Simulation summary

crystal	space group	system	theory	remark	result
Pt3SSe3Te2	Cm, monoclinic	-	GGA-PBEsol	-	mean density of states in a window of roughly ±0.2 eV centred on EF 0.326 states/eV per atom
PdCuIn4	I422, tetragonal	(100) slab, d_slab = 13.2 Å	r2SCAN+SOC	-	mean density of states in a window of roughly ±0.2 eV centred on EF 0.421 states/eV per atom
La2NiS	Cmcm	(001) surface, 8.2 Å film	r²SCAN	-	mean density of states in a window of roughly ±0.2 eV centred on EF 0.580 states/eV per atom
BaRh2Ge2	I4/mmm, tetragonal	-	LDA	-	mean density of states in a window of roughly ±0.2 eV centred on EF 0.281 states/eV per atom
La2Ag2O5	C2/m, monoclinic	(100) slab, d_slab = 18.4 Å	AM05	-	mean density of states in a window of roughly ±0.2 eV centred on EF 0.311 states/eV per atom
Y3PdZn2	P4/mmm, tetragonal	(110) slab, d_slab = 7.5 Å	r2SCAN+SOC	doubtful	mean density of states in a window of roughly ±0.2 eV centred on EF 0.899 states/eV per atom
Mg3Ga2Al	-	(010) surface slab, t_film ≈ 7 Å, surface ∥ parent {001}_tet, In replacing the outermost Mg	GGA-PBEsol	doubtful	mean density of states in a window of roughly ±0.2 eV centred on EF 0.422 states/eV per atom
Ca2C2At	C2/c	(010) surface, 4.2 Å film	HSE	doubtful	mean density of states in a window of roughly ±0.2 eV centred on EF 0.439 states/eV per atom
TaRu3Ge2	-	(101) surface slab, ~11 Å thick, indexed on the ordered crystal's axes, outermost Ru replaced by Pt	GGA-PBEsol	-	mean density of states in a window of roughly ±0.2 eV centred on EF 0.494 states/eV per atom
MgCuSb	P63mc, hexagonal	(10-10) slab, d_slab = 3.7 Å	GGA-PBEsol	-	mean density of states in a window of roughly ±0.2 eV centred on EF 0.256 states/eV per atom
ScCoCuIn	F-43m, cubic	(110) slab, d_slab = 8.8 Å	N12	-	mean density of states in a window of roughly ±0.2 eV centred on EF 0.809 states/eV per atom; largest local spin magnetic moment μ_spin 0.001 Bohr magnetons
Hf5MoFe4	P4/mmm, tetragonal	(110) slab, d_slab = 8.8 Å	r²SCAN	-	mean density of states in a window of roughly ±0.2 eV centred on EF 0.870 states/eV per atom; electron spin polarization in an energy window around EF -25.99 %; largest local spin magnetic moment μ_spin 2.409 Bohr magnetons